Simulation summary

SnBiAsS (space group Pmm2) by r2SCAN+rVV10 => Fermi-level DOS including spin-orbit effects 0.09 per eV per atom
Y4PtPTe2 (space group P2/m, no. 10) by r2SCAN+rVV10 => Fermi-level DOS including spin-orbit effects 0.53 per eV per atom
CaZrPt2 (space group P4/mmm, no. 123) by DFT (r2SCAN) => Fermi-level DOS including spin-orbit effects 0.59 per eV per atom, cohesive energy including spin-orbit coupling 5.52 eV atom⁻¹
Cs2AgHg2Br8 (space group C2/m, no. 12) by r2SCAN+rVV10 => Fermi-level DOS including spin-orbit effects 0.17 per eV per atom
ScRh6Ir (space group P4/mmm) by DFT (r2SCAN) => Fermi-level DOS including spin-orbit effects 1.02 per eV per atom, cohesive energy including spin-orbit coupling 5.55 eV atom⁻¹
Mg2Pd5Pt4 (space group P-1, no. 2) by DFT (r2SCAN) => Fermi-level DOS including spin-orbit effects 0.93 per eV per atom
Ca2InBi4 (space group I4/mmm, no. 139) by r2SCAN+rVV10 => Fermi-level DOS including spin-orbit effects 0.41 per eV per atom
Sr2Mg3InSn4 (space group P-4m2) by DFT (r2SCAN) => Fermi-level DOS including spin-orbit effects 0.18 per eV per atom
ZnMnSnS4 (space group Imma) by DFT (r2SCAN) => Fermi-level DOS including spin-orbit effects 0.06 per eV per atom
CaIr4Zn8 (space group I4/mmm) by DFT (r2SCAN) => Fermi-level DOS including spin-orbit effects 0.36 per eV per atom, cohesive energy including spin-orbit coupling 3.38 eV atom⁻¹
CaTiTaIr2 (space group I-4m2, no. 119) by DFT (r2SCAN) => Fermi-level DOS including spin-orbit effects 0.61 per eV per atom, cohesive energy including spin-orbit coupling 6.12 eV atom⁻¹
NiPd2Sn4 (space group R-3m) by DFT (r2SCAN) => Fermi-level DOS including spin-orbit effects 0.34 per eV per atom